Simulation summary

compound & symmetry & case & functional & remark & result \\
\hline
amorphous In-Ga-Zn oxide (In:Ga:Zn = 3:2:1) & - & Ga atom (bonded to 4 O; 2.74 Å from the defect) at interstitial H (charge +1; as a hydroxyl; nearest metals In at 2.6 Å, In at 2.6 Å, Ga at 2.6 Å, Ga at 2.7 Å and In at 3.0 Å) & HSE06 on r2SCAN geometries & such values missed their lab check; a learned potential made the glass & quadrupole coupling C_Q of ⁷¹Ga 9.2 MHz \\
an O vacancy with added H near the interface of SiO2 on the polar faces of GaN & - & 5.8 Å into the amorphous SiO2 from interface 1, the Ga face, (0001), of GaN against SiO2 & HSE06 hybrid DFT & one site in one model; a metastable level; this method missed its lab check & transition level above valence band of GaN (0/-1) 2.66 eV \\
Ni interstitial in a-SrTiO$_{3}$ & - & charge state +2, averaged over cells & DD-PBE0 on r2SCAN geometries & not checked against measurements; a learned potential made the glass & barrier to migrate 10 Å from its lowest site 2.22 eV \\
free-standing α-Al$_{2}$O$_{3}$(0001) thin film (corundum, R$\bar{3}$c, 7 cation layers) & - & 2×2 surface cell of 78 Å² with 1 La on Al sites in the outermost cation layer, unterminated, Miller indices referred to a 4.8 × 4.8 × 13.0 Å cell & r2SCAN+rVV10 & not checked against measurements; the k-mesh can miss a band edge & ionisation energy (face near the dopants) 5.01 eV; ionisation energy (far face) 6.45 eV \\
AlN & - & pair made of Li substituting for Al and S substituting for N, charge +2, spin 3/2, about C3v symmetry, nucleus: Li with 4 N at 2.05 to 2.19 Å, 1 S at 2.30 Å and 3 Al at 2.58 Å, part of the defect, 2.05 Å from the atom with the most spin & DD-PBE0 on HSE06 geometries & the ground state is unsure & isotropic ⁷Li hyperfine coupling a 9.02 MHz; axial ⁷Li hyperfine coupling b (A∥ = a + 2b) -1.78 MHz; quadrupole coupling eQVzz/h of ⁷Li 0.03 MHz; net spin on the atom (in its Voronoi cell) 0.100 electrons \\
the reaction CH3CHCH3* → CH3CHCH2* + H* on Si/Ti-terminated C54-TiSi2(131) (axes a < b < c) & - & - & optB88-vdW//rev-vdW-DF2 & not checked against measurements & reaction energy (each species adsorbed separately) 0.17 eV \\
missing oxygen atom near the interface of o-Hf$_{0.5}$Zr$_{0.5}$O$_{2}$(100) on a-Al$_{2}$O$_{3}$ & - & 4.2 Å deep in the a-Al$_{2}$O$_{3}$ layer measured from interface 1, bonded to 3 Al & r2SCAN meta-GGA & one site in one model; shallow levels aren't counted; a lower structure may be missing & stable charge with the Fermi level at the VBM of orthorhombic Hf0.5Zr0.5O2 2 e; stable charge with the Fermi level at the CBM of orthorhombic Hf0.5Zr0.5O2 0.00 e \\
carbon interstitial (C_i) in the vicinity of the Si(001)–SiO$_{2}$ interface (structural model 2) & - & 1.3 Å into the Si from interface 1, bonded to 3 Si at charge +1, bonded to 3 Si at charge -2 & r2SCAN meta-GGA & one site in one model; its rebonding leaves an atom further out short of a bond; the same calculation in HSE06 missed its lab check & effective correlation energy U (charge -1) 0.09 eV \\
monoclinic HfO2 & P21/c & Ca on Hf's site, charge -2 & HSE06 (partly with r2SCAN force constants) + T-matrix & not checked against measurements; the defect's scattering is probably a little low; a charged defect's resonance can depend on the cell's size; the host's anharmonic force constants fit less well than usual & lowest resonant phonon-scattering frequency (sharp or broad, from the scattering phase shifts) 4.5 THz \\
loss of one F atom from adsorbed SiFI2 to the surface, forming SiI2* and F*, on Si-terminated Mo5Si3(110) & - & - & harmonic transition-state theory on optB88-vdW//rev-vdW-DF2 & the same calculation in rev-vdW-DF2 missed its lab check on barriers & log10 of the forward rate constant in s⁻¹ (200 °C) 4.9; log10 of the forward rate constant in s⁻¹ (300 °C) 6.2; log10 of the forward rate constant in s⁻¹ (400 °C) 7.2; log10 of the backward rate constant in s⁻¹ (300 °C, per site at unit coverages) 5.9 \\
INT1 for H$_{3}$PO$_{4}$-aided hydrolysis of the Si–N bond in Si(NH$_{2}$)$_{3}$–NHBH$_{2}$ (SiBN cluster model) in water & - & 3 further explicit waters, etchant at 1 mol/L, associative path; at this point: adduct & B3LYP-D4/C-PCM & - & Si-N distance (bond to the leaving group) 1.753 Å; Si-O distance (new bond) 1.899 Å; angle between the new bond and the bond to the leaving group 90 degrees \\
InP & - & pair made of Be substituting for In and a H interstitial, charge 0, atom: Be with 3 P at 2.15 Å, part of the defect & PBEsol ΔSCF on r2SCAN geometries & such values missed their lab check, which had only other elements; one k-point can split like atoms by about 0.3 eV & core-level Be 1s binding-energy shift (relative to Be on In's site at charge -1) 0.59 eV \\
GaAs(110) with Ga-OH and As-H surface groups, one on each top Ga and As atom & - & reaction O-H* + InMe3 → O-InMe2* + CH4 (first ligand exchange), 1.35 nm² simulation cell & transition-state theory on ωB97M-V//r2SCAN+rVV10 & r2SCAN+rVV10 missed its lab check on barriers & log10 of the rate of crossing the barrier in s⁻¹ (from the gas at 1 Torr, per free site, 100 °C) 1.8; log10 of the rate of crossing the barrier in s⁻¹ (from the gas at 1 Torr, per free site, 200 °C) 1.1; log10 of the rate of crossing the barrier in s⁻¹ (from the gas at 1 Torr, per free site, 300 °C) 0.7; log10 of the rate of crossing the barrier in s⁻¹ (from the gas at 1 Torr, per free site, 400 °C) 0.4; log10 of the rate constant of crossing the barrier in s⁻¹ (from the adsorbed state, 100 °C) 2.3; log10 of the rate constant of crossing the barrier in s⁻¹ (from the adsorbed state, 200 °C) 4.6 \\
interstitial hydrogen close to the interface of Al$_{2}$O$_{3}$ with the (0001) face of 4H-SiC & - & 2.5 Å into the 4H-SiC from interface 2, the C face, (000-1), of 4H-SiC against Al2O3, bonded to 1 C + 1 Si at charge +1, bonded to 1 C at charge -1 & HISS & one site in one model; the same calculation in HSE06 missed its lab check & effective correlation energy U (charge 0) -0.18 eV \\
reaction Ni(iPr-dad)2(g) + SiH4(g) → NiSi(s) + 2 iPr-dad(g) + 2 H2(g) & - & iPr-dad: 1,4-diisopropyl-1,4-diazabutadiene & ωB97M-V with measured sublimation enthalpies and rev-vdW-DF2's formation energy of the solid & this method missed its lab check & reaction enthalpy at 298 K -1.04 eV \\
dissociation of adsorbed CHCHCHCHCH into adsorbed CHCHCCHCH and H on the Co/Si-terminated CoSi$_{2}$(110) surface & - & - & rev-vdW-DF2 & this method missed its lab check & activation barrier from the adsorbed reactant 0.56 eV \\